Simulation summary

HSE06 ΔSCF on r2SCAN geometries run on amorphous InGaZnO4, hydroxyl's O at interstitial H (charge +1) (remark: a learned potential made the glass; without the cell's charged background, about 0.2 eV higher per unit of positive charge; some sites aren't minima in HSE06; some sites include a lasting rearrangement of the glass) finished: mean O 1s core-level binding-energy shift over 61 sites (relative to the O mean in the defect-free film) = 1.45 eV, O 1s chemical shift with respect to the average O 1s binding energy in the defect-free film, lowest of 61 sites = 0.58 eV, ΔBE(O 1s) relative to the O mean in the defect-free film (max of 61 sites) = 2.41 eV, O 1s core-level binding energy shift relative to the O average in the defect-free film, averaged over the 4 sites bonded to 1 Ga and 1 Zn = 1.45 eV, O 1s core-level binding energy shift relative to the O average in the defect-free film, averaged over the 7 sites bonded to 1 Ga and 2 Zn = 1.52 eV, O 1s core-level binding energy shift relative to the O average in the defect-free film, averaged over the 6 sites bonded to 2 In and 1 Ga = 1.75 eV
r2SCAN run on F at the Mo(110)/Ru(0001) coincidence interface, one impurity atom per 1.05 nm², near-coincidence match of 15:16 surface cells, in-plane rotation 24.7°, misfit accommodated by straining the ruthenium 3% and 0.9% (remark: not checked against measurements; an idealized interface, with no sites tried inside the Ru) finished: solute free-surface segregation energy, Mo fracture surface vs bulk Mo substitutional site (negative if favourable) = -5.28 eV
LAK with a full core hole on r2SCAN geometries run on amorphous indium-gallium oxide (3:1 In:Ga), O atom (of those within 4 Å) whose 1s level changes most at an O vacancy (charge +2) (remark: such values missed their lab check; a learned potential made the glass; some sites include a lasting rearrangement of the glass) finished: O K-edge NEXAFS centroid shift scatter (1σ, N = 16 sites) = 0.26 eV, shift in the centre of gravity of the O K-edge absorption with respect to the same atom in the absence of the defect, mean across the 5 sites with 2 In and 1 Ga bonded neighbours = -0.09 eV, shift in the centre of gravity of the O K-edge absorption with respect to the same atom in the absence of the defect, mean across the 4 sites with 3 In and 1 Ga bonded neighbours = -0.14 eV, shift of the centroid of the O K-edge absorption (relative to the same atom without the defect, mean over the 4 sites where it's bonded to 4 In) = -0.13 eV
r2SCAN+rVV10 run on a shorted capacitor of tetragonal (P4mm) PbZr0.5Ti0.5O3 (001) between MoO2-ended SrMoO3(001) electrodes, 17 cation planes thick, ending in PbO, ordered alloy, cubic perovskite SrMoO3 strained to fit the film, abrupt single-domain model, planes counted from the interface that the polarization points away from (remark: not checked against measurements) finished: out-of-plane polar shift between the cation and anion sublattices at cation layer 1 = 0.40 Å, out-of-plane polar shift between the cation and anion sublattices at cation layer 2 = 0.31 Å, out-of-plane polar shift between the cation and anion sublattices at cation layer 3 = 0.42 Å, out-of-plane polar shift between the cation and anion sublattices at cation layer 4 = 0.32 Å, out-of-plane polar shift between the cation and anion sublattices at cation layer 5 = 0.43 Å, out-of-plane polar shift between the cation and anion sublattices at cation layer 6 = 0.32 Å
LDA run on Zn/Hf co-substituted wurtzite AlN with cation-site fractions of 16.7% Zn and 16.7% Hf, film orientation (0001), -1% biaxial strain, single quasi-random Al₃₂Zn₈Hf₈N₄₈ supercell, mono-domain (remark: not checked against measurements) finished: C11 = 326 GPa, C12 = 156 GPa, C13 = 133 GPa, C33 = 281 GPa, C44 = 85 GPa
RPBE run on the FeB-type TiSi(010) / 7.7 F atoms per nm² / FeB-type TiSi(010) junction, listed from the bottom up, close-packed rows parallel (remark: the same calculation in r2SCAN missed its lab check; an idealized interface) finished: work of separation for the easiest cleavage plane = 0.73 J/m2
LC-ωPBE-D3(BJ)/SMD//B3LYP-D4 run on Sn–O bond cleavage in the tin silicate cluster model Sn(OH)₃–OSi(OH)₃ by aqueous H₂O₂ with the reagent's O–O bond left intact, 3 additional explicit waters, etchant concentration 1 mol/L, via initial coordination of the entering group to the metal (remark: this method missed its lab check; the change with temperature is unreliable; the metal has fewer neighbors than in many solids, so may react far more easily than its film; the metal may hold too few waters; ωB97M-V's barriers on metals are below measured ones; forms with a further bridge, which can be much lower, were left out) finished: log10(k_Eyring/s⁻¹) per bond at 80 °C with 1 mol/L etchant = 4.6
transition-state theory on optB88-vdW//r2SCAN+rVV10 (no better than guessing on published processes) run on bare Ru(0001) versus amorphous SiO2 with 4.1 OH per nm², initial uptake of RuO4 after the inhibitor butyl(dimethylamino)dimethylsilane (100 Pa; a full layer wherever it stays), precursor at 10 Pa (remark: r2SCAN+rVV10 missed its lab check on sticking probabilities; first steps on ideal surfaces, not a film's selectivity; one patch of a glass that a learned potential made; the slab has a lower form; this approach missed its lab check on selectivity; uptake on Ru(0001) may be too high; uptake on SiO2 may be too high) finished: log10 of the ratio of the uptake rate on Ru(0001) to that on SiO₂ at 150 °C = 7.4, log10 of the ratio of the uptake rate on Ru(0001) to that on SiO₂ at 250 °C = 7.4
r2SCAN-D4//ωB97X-D3(BJ) run on the gas-phase dissociative electron attachment e⁻ + EtSH → CH2SH⁻ + CH3, parent molecule: ethanethiol (remark: not checked against measurements) finished: thermochemical onset at 0 K = 2.76 eV
ωB97M-V//ωB97X-D3(BJ) run on the gas-phase dissociation CFI3⁺ (rearranged) → CI3 + F⁺ (remark: not checked against measurements) finished: energy change on dissociation at 0 K = 12.50 eV
LDA run on polar orthorhombic (Pca21) ZrO2 with Ce on 6.25% of the cation sites, (111) film at +3% biaxial strain, one quasi-random Zr30Ce2O64 cell (remark: not checked against measurements) finished: unit-cell edge length a = 5.289 Å, b-axis lattice parameter = 5.110 Å, lattice constant c = 5.107 Å
DD-r2SCAN + one-dimensional multiphonon theory with HSE06 coupling run on m-HfO₂, Re_Hf center, total spin moment of 1 μB in the -4 charge state and 0 μB in the -5 charge state (remark: an unsure charge correction; the repulsion is overstated; such values missed their lab check badly, and real capture can be far faster) finished: electron-capture cross section of the -4 charge state at 300 K, direct multiphonon process = 1.3e-21 cm²